Task: estimate the DFT-PBEsol result for SrBaNI (P-3m1) (remark: doubtful).
Answer: hole eff. mass (directional harmonic avg.) 3.536 mₑ

Task: estimate the DFT-r2SCAN result for AuAlTe2 (I-42d).
Answer: E_form -0.3 eV per atom